First-principles data

crystal & space group & theory & remark & ΔHf [eV per atom] & measured \\
\hline
BaSeCl & Immm, orthorhombic & GGA-PBEsol & - & -2.0 & - \\
AlGa3As2Sb2 & Pmm2, orthorhombic & MACE-MPA-0 (machine-learned potential) & - & -0.2 & - \\
CuRh2Mo & I4/mmm, tetragonal & r2SCAN-L & - & -0.1 & - \\
TaTi2SiC4 & P3m1 & TM & - & -0.1 & - \\
In2MgSe3S & P1, triclinic & r2SCAN+D3(BJ) & doubtful: it includes the strain energy of another functional's geometry & -1.0 & - \\
Ba2HgO3 & R-3m & r²SCAN & - & -2.1 & - \\
CoPt & Pmma & DFT-LDA & - & 0.0 & CoPt (P4/mmm): formation enthalpy -26.8 kJ/mol (ordered) \\
CaCuO2 & P4/mmm & MACE-MPA-0 (machine-learned potential) & - & -1.9 & - \\
Sr2PdH4 & I4/mmm & DFT-LDA & doubtful: it includes the strain energy of another functional's geometry & -0.6 & - \\
YBa2O3F & P4/nmm, tetragonal & r²SCAN & - & -3.5 & - \\
HfTaNbSi6 & P2 & GGA-PBEsol & - & -0.6 & - \\
Ag2Si & R-3m, rhombohedral & optB88-vdW & - & 0.2 & - \\